a (100)-oriented anatase TiO₂/GeO₂ superlattice (alternating layers 2 and 1 cation planes thick, mechanically free) was studied in r2SCAN+rVV10 (remark: not checked against measurements), where its energy relative to 0.667 anatase TiO2 + 0.333 rutile GeO2 equals 130.0 meV per formula unit.
gaseous TePhCl⁺ (doublet, cation of: chloro(phenyl)tellurium) was studied in ωB97X-D3(BJ), where its center-to-ligand Te-C separation equals 2.029 angstrom, its distance between the tellurium and chlorine atoms equals 2.254 angstrom and its C-Te-Cl bond angle equals 100 degrees.
Nickel substituting for lanthanum in hexagonal La₂O₃ (space group P3̄m1) (charge -2, spin 1/2, about C1 symmetry, nucleus: O with 1 Ni at 2.10 Å and 5 La at 2.58 to 2.84 Å, 2.1 Å from the atom with the most spin) was studied in HSE06, where its ¹⁷O isotropic hyperfine coupling constant equals -29.4 MHz, its axial component of the ¹⁷O hyperfine tensor, (A∥ − A_iso)/2 equals -7.61 MHz, its e²qQ/h for ¹⁷O equals -1.56 MHz, its asymmetry of the EFG tensor equals 0.15, its Voronoi spin population of the atom equals 0.038 electrons and its s-orbital spin population in the atom's PAW sphere equals 0.004 electrons.
An S atom (bonded to 3 Mo at 2.35 to 2.37 Å; 3.1 Å from the defect's centre; 1.5 Å into the monolayer MoS2 from the other interface) at an S vacancy (charge -2; spin moment 2 μB; 1.5 Å into the monolayer MoS2 from the interface) in a stack of HfO₂ (amorphous) on MoS₂ (monolayer) was studied in HSE06 on HSE06+D3(BJ) geometries (remark: one small model of the interface), where its S IAO charge (ground state) equals -0.22 e.
Within r2SCAN+rVV10, the etch step CHF3(g) → CF2 (near the surface, with no covalent bond to it) + F (on 1 Ti) + H (on 1 O), with the surface's Ti-O parted (CHF3 breaking its C-F bond) on clean (001) surface of anatase TiO₂ (cell area 1.28 nm²) (remark: other bonds change too; the saddle covers only a later part of the step; the surface is metastable, as it has a lower form) is found to have a F-C separation at the saddle point (bond broken in the reaction) of 1.86 angstrom and a lower bound on the imaginary frequency of the transition state of 511 cm^-1.
Within LAK on r2SCAN geometries, an O atom (bonded to 3 Ga; 3.68 Å from the defect) at interstitial H (charge -1; as a hydroxyl; nearest metals Ga at 2.5 Å, In at 2.7 Å, Ga at 2.8 Å, Ga at 3.0 Å and In at 3.1 Å) in amorphous In-Ga mixed oxide with a molar In-to-Ga ratio of 1:2 (remark: such values missed their lab check; a learned potential made the glass; metals trap two of the electrons, and in HSE06 such forms are almost never as stable as charge +1) is found to have a nuclear quadrupole coupling constant C_Q of ¹⁷O of 5.61 MHz.
the reaction Cu(hfac)(cod)* → Cu(CF3C(O)CC(CF3)O)(cod)* + H* on Al-terminated θ-CuAl2(001) precovered with 1.6 hfac per nm² (1.83 nm² cell, cod: 1,5-cyclooctadiene, hfac: hexafluoroacetylacetonate) was studied in r2SCAN+rVV10//rev-vdW-DF2 (remark: the same calculation in rev-vdW-DF2 missed its lab check on clean surfaces' barriers; the surface itself rearranges; the layer rearranges into a higher form than its reference, and a lower one may exist), where its transition-state energy referenced to the vapour-phase reactant equals -0.69 eV.
fluorinated monoclinic HfO₂(1̄11) (restructured, F-bearing) after a surface uptake of 6.1 HF nm⁻² (cell area 1.31 nm²) was studied in HSE06//r2SCAN+rVV10 (remark: a rebuilt layer, which a real surface needn't reach), where its HOMO level of the slab's upper half relative to vacuum equals -9.45 eV and its LUMO level of the upper half of the slab relative to vacuum equals -2.60 eV.
Within PBEsol, grain boundary diffusion of Ag along the Σ3(111)[11̄0] symmetric tilt boundary of fcc Cu (remark: the same calculation in r2SCAN missed its lab check) is found to have a migration energy of the Ag–vacancy pair on Cu sites along [11̄0] of 0.79 eV and a migration energy of the Ag–vacancy pair on Cu sites along [112̄] of 0.79 eV.
Within r2SCAN molecular dynamics, the recoil ejection of H from the surface of α-cristobalite SiO₂(101) (4.9 single Si–OH per nm²) modified with HCl at 3.7 nm⁻² (kick along the outward normal to the H atom and not to its ligands, which has 1 H-Cl bond to the surface or its ligands and lies 0.40 Å below the highest atom, 1.63 nm² cell at 0 K) (remark: not checked against measurements; from the kinematics of one elastic head-on hit from behind, so not a sputtering threshold) is found to have a minimum He ion energy needed to transfer the threshold recoil energy of 9.27 eV, a minimum Ne ion energy needed to transfer the threshold recoil energy of 32.9 eV, a minimum Ar ion energy needed to transfer the threshold recoil energy of 62.1 eV, a minimum Kr ion energy needed to transfer the threshold recoil energy of 127 eV, a minimum Xe ion energy needed to transfer the threshold recoil energy of 197 eV and a threshold electron energy for knock-on ejection of 2.73 keV.
Within HSE06 ΔSCF on r2SCAN+rVV10 geometries, a Si atom (in C6H16NSi; bonded to 2 H and N, and to F of the surface) of reacted SiH3(NiPr2) (split into C6H16FNSi (with F from the slab, with no bond to the surface) and H (on Si)) on F-covered Si(100)-p(2×1) with all dimers doubly occupied (one F per dimer Si) (adsorption density 0.85 nm⁻²) (remark: its lab check passed, but had no case like this; other products may be lower) is found to have a Si 2p3/2 core ionization energy (relative to the vacuum level of the surface with no adsorbate, calibrated using one experimental peak) of 107.18 eV and a Si 2p3/2 chemical shift referenced to the substrate's own Si 2p3/2 line of 1.46 eV.
An O atom (bonded to 2 In and 1 Ga; 3.40 Å from the defect) at an O vacancy holding one H (charge +1; as H on metal; the missing O was bonded to 2 Ga and 1 Zn; nearest metals Ga at 1.9 Å, Ga at 1.9 Å, Zn at 2.3 Å, Zn at 3.6 Å and Zn at 3.7 Å) in amorphous InGaZnO_x (In/Ga/Zn molar ratio 1/4/1) was studied in LAK on r2SCAN geometries (remark: such values missed their lab check; a learned potential made the glass), where its nuclear quadrupole coupling constant C_Q of ¹⁷O equals 4.75 MHz.
the bimolecular gas-phase exchange BBr₃ + AlI₃ → BBr₂I + AlBrI₂ was studied in PW6B95-D3(BJ)//ωB97X-D3(BJ) (remark: not checked against measurements), where its relative enthalpy ΔH of the singlet TS in step 2 of 2 at 298 K (separated reactants as zero) equals -22.5 kJ mol⁻¹.
Within harmonic transition-state theory on r2SCAN+rVV10//rev-vdW-DF2, the reaction Ir(acac)(CO)2* → Ir(acac)(CO)* + CO* on Ir(211) precovered with 7.7 CO per nm² (1.82 nm² cell, acac: acetylacetonate) (remark: the same calculation in rev-vdW-DF2 missed its lab check on clean surfaces' barriers; an adsorbed state may be short-lived; it may split as it lands; may be too fast, as any rise to the separated fragments isn't counted) is found to have a lg(k_fwd/s⁻¹) at 200 °C of 12.8, a lg(k_fwd/s⁻¹) at 300 °C of 12.8 and a lg(k_fwd/s⁻¹) at 400 °C of 12.9.
Within HISS, fluorine substituting for oxygen in amorphous indium zinc oxide with In:Zn = 1:2 (O site with Zn–O = 1.88 Å and In–O = 2.03, 2.05 Å before defect formation) (remark: a learned potential made the glass; not checked against measurements; one site in one model) is found to have a Fermi level, counted upwards from the conduction band minimum, at which the ion takes two electrons and parts into a neutral O vacancy and a distant ion (charge +1) of 0.14 eV.
Within r2SCAN, an O atom (bonded to 4 Zn; 3.85 Å from the defect) at an O vacancy (charge +2; the missing O was bonded to 1 Ga and 2 Zn; nearest metals Zn at 2.0 Å, Zn at 2.7 Å, Ga at 2.7 Å, Zn at 2.8 Å and Zn at 3.0 Å) in amorphous Ga-Zn mixed oxide with a molar Ga-to-Zn ratio of 1:5 (remark: such values missed their lab check; a learned potential made the glass; includes a lasting rearrangement of the glass) is found to have a nuclear quadrupole coupling constant C_Q of ¹⁷O of 2.48 MHz and an asymmetry η_Q of the quadrupole coupling tensor of 0.85.